DFT results

[r²SCAN+D3(BJ)] Hf2Zr3Se4Te6 (Cm, #8), two-dimensional structure, 2 ML: cleavage energy E_cl = 0.35 J/m^2